Calculated properties

crystal, symmetry, functional, density of states at the Fermi level [per eV per atom]
trigonal Sc3RuPt2, #164, r²SCAN, 0.62